Computed values

1. InHgB2C2 (space group P-3m1, no. 164): rVV10 cell volume per atom 13 Å³/atom
2. Zr2MoNb2N5 (space group R3m, no. 160): DFT-PBEsol ΔH_f -1.3 eV/atom